{"formula": "BaLaFe2O6", "sg": "Fm-3m", "case": "-2% uniaxial strain along [111]", "xc": "DFT (PBEsol)", "net spin moment [μB/atom]": 0.65}
{"formula": "LiScCr2O4", "sg": "Pmmm, #47", "xc": "DFT (PBE)", "net spin moment [μB/atom]": 0.00}
{"formula": "MnHgS2", "sg": "P3m1, #156", "xc": "DFT (PBE)", "remark": "not the ground state", "net spin moment [μB/atom]": 1.25}
{"formula": "cubic lanthanum cobalt oxide", "sg": "Pm-3m, #221", "measured": "LaCoO3 (perovskite, pseudocubic): saturation moment per atom = 0.7 μB (10 K, per Co, at 25 kOe in plane; epitaxial film, tensile-strained on SrTiO3/Si(100), SQUID magnetometry)", "xc": "DFT (PBEsol)", "remark": "doubtful", "net spin moment [μB/atom]": 0.31}
{"formula": "kappa-phase Hf9Mo4Co", "xc": "DFT (PBE)", "net spin moment [μB/atom]": 0.00}
{"formula": "Sr3CoTa2O9", "sg": "C2, #5", "xc": "DFT (r2SCAN)", "net spin moment [μB/atom]": 0.20}
{"formula": "FeCo2Ni", "sg": "P-6m2", "xc": "DFT (PBE)", "net spin moment [μB/atom]": 1.57}
{"formula": "RhCo3", "sg": "P-6m2, #187", "xc": "DFT (PBE)", "net spin moment [μB/atom]": 1.43}